## MgVO3 (R3c)
DFT (r2SCAN) results
energy of formation: -2.76 eV per atom

## rhombohedral Al2Na2Si3C5 (#160)
hybrid DFT (HSE06) results
energy of formation: 0.05 eV per atom